First-principles data

Q: What does PBE give for monoclinic ordered Zr$_{0.25}$Ti$_{0.75}$O$_{2}$ (space group P2/m) (+3% biaxial strain in the (100) plane, other dimensions held)?
A: The computed smallest direct gap is 1.833 eV.

Measurements on unstrained CaS (Fm-3m) find a smallest direct gap of 5.3 eV.
Task: estimate the HSE06 result for rocksalt CaS (+2.4% biaxial strain in the (111) plane).
Answer: computed smallest direct gap 4.284 eV

Task: estimate the r2SCAN result for monoclinic HfTiW$_{2}$N$_{4}$O$_{4}$ (space group Cm) (remark: doubtful: it includes the strain energy of another functional's geometry).
Answer: heat of formation -1.80 eV/atom

Task: estimate the PBE result for PbHfO2S (space group P4/mmm) (at 3 GPa).
Answer: orientationally averaged effective hole mass (harmonic average) 0.294 m_0

Task: estimate the r2SCAN result for defect chalcopyrite CdIn2Te4 (space group I-4).
Answer: static dielectric constant 11.3

Task: estimate the LDA result for beta-ZrNCl (-4.5% biaxial strain in the (0001) plane, other dimensions held).
Answer: orientationally averaged effective hole mass (harmonic average) 0.616 m_0, strain energy per atom 65.82 meV per atom and mean biaxial stress (tension positive) -15.73 GPa

Task: estimate the SevenNet-0 (machine-learned potential) result for Mg3SSeTe (space group P3m1) (remark: without LO-TO splitting).
Answer: highest Γ-point phonon frequency 326 cm-1

Q: What does PBE give for Ba1 Hf2 O6 Sr1 (space group P4/mmm) (under 12 GPa pressure)?
A: The electron effective mass is 0.43 m_0.

Q: What does PBE give for Ta2O5 (space group Cmmm) (at 2.5 GPa)?
A: The frequency of the lowest Γ-point optical mode (negative values denote imaginary frequencies) is -35.71 cm-1.

Task: estimate the PBEsol result for GeBi2Se2Te2 (space group I-4m2).
Answer: heat of formation -0.10 eV/atom

Q: What does rVV10 give for Hf2SeTe3 (space group P3m1)?
A: The elastic constant C$_{33}$ is 39.30 GPa, the elastic constant C$_{44}$ is 6.55 GPa and the Poisson's ratio from the Hill-averaged bulk and shear moduli is 0.300.

Q: What does PBEsol give for orthorhombic BaCaHfZrO$_{6}$ (space group Pmmm)?
A: The heat of formation is -3.36 eV/atom.

Task: estimate the PBEsol result for trigonal Cs$_{4}$RhCuC$_{4}$ (space group P-3m1).
Answer: cell volume per atom 27.8 Å3/atom

Q: What does LDA give for tetragonal Cs$_{2}$PbSnI$_{6}$ (space group P4/m)?
A: The cell volume per atom is 44.1 Å3/atom.

Task: estimate the PBE+U result for tetragonal Ag$_{2}$HgV$_{2}$O$_{7}$ (space group P-42$_{1}$m).
Answer: heat of formation -1.48 eV/atom

In experiments on unstrained GeS (orthorhombic, Pnma), the band gap is 1.8 eV.
Q: What does rev-vdW-DF2 give for GeS (space group R3m) (-3% biaxial strain in the (0001) plane)?
A: The computed energy band gap is 0.00 eV.